With HSE06, we obtain for the (001) surface of Pb3Sn2SeTe4 (space group I4/mmm) (15.8 Å film) an E_vac − E_CBM of 3.45 eV.